{"compound": "the gas-phase dissociative electron attachment e⁻ + CoOBr → CoBr⁻ + O", "method": "CCSD(T)//ωB97X-D3(BJ)", "remark": "not checked against measurements; a ground state's spin is unsure", "thermochemical threshold energy at 0 K [eV]": 2.92}
{"compound": "gas-phase dissociative electron attachment e⁻ + SiH2(NMe2)2 → SiH2(NMe2)⁻ + NMe2", "method": "PBE0-D3(BJ)//ωB97X-D3(BJ)", "remark": "not checked against measurements", "thermochemical threshold energy at 0 K [eV]": 2.74}